compound; space group; system; functional; result
Cu3Au-type InNi3; -; -; SevenNet-0 (machine-learned potential); lowest optical phonon at the zone centre (negative if imaginary) 109.4 cm⁻¹
ScSbSe; P4/nmm; +3% uniaxial strain along [001]; r2SCAN; "lattice constant a 3.839 Å; lattice constant c 10.14 Å; density 5.458 g/cm³; mean distance to the nearest neighbour 2.803 Å; shortest distance from Sb to its first shell of neighbours 2.976 Å; longest distance from Sb to its first shell of neighbours 3.131 Å"
W3MoS3Se5; P3m1; at 4.5 GPa; r2SCAN0; calculated smallest direct gap 2.072 eV
orthorhombic BiSbO3; Pna21, #33; -3% uniaxial strain along [100]; PBE0-1/3; calculated band gap 4.7 eV
hexagonal Si3Sb4; P63/m, #176; -; HSE06; calculated band gap 0.0 eV
tetragonal CoLaSi; P4/nmm, #129; -; PBEsol; magnetic moment 0.1 μB per atom
orthorhombic ordered Ge0.5Si0.5O2; Cmmm, #65; -2% biaxial strain in the (001) plane; r2SCAN; "lowest optical phonon at the zone centre (negative if imaginary) 189.3 cm⁻¹; mean lattice thermal conductivity at 300 K 65.44 W/(m K); mean lattice thermal conductivity at 300 K with a single isotope of each element 69.56 W/(m K)"
Li2InCl3; P-4m2; at 4 GPa; r2SCAN; "lattice constant a 3.652 Å; lattice constant c 9.198 Å; density 3.183 g/cm³; mean distance to the nearest neighbour 2.430 Å; mean distance from the Cl site to its first shell of neighbours 2.281 Å"